Simulation summary

Task: estimate the DFT (LDA) result for KNaTiWN4 [I-4] (remark: doubtful: it includes the strain energy of another functional's geometry).
Answer: energy of mixing from K2TiWN4 and Na2TiWN4 in the I-4 structure 19.13 meV/atom